Calculated properties

LDA gives tetragonal Ti$_{4}$CoCu$_{3}$ in I4mm, No. 107 (remark: doubtful: it includes the strain energy of another functional's geometry) an energy of formation of -0.14 eV/atom.